- Mg2CdZn2S5 (R3m): LDA theoretical E_g (direct) 1.728 eV
- calcium monoaluminate (CaAl2O4) (No. 11), (001) in-plane biaxial strain of +1.6%, no out-of-plane cell relaxation: DSH theoretical E_g (direct) 8.600 eV